When Zr₄Hf₃Sc₈ZnN₁₆ (R3m) is calculated with DFT-r2SCAN, the modulus of elasticity in shear is 169 GPa and the elastic modulus is 408 GPa.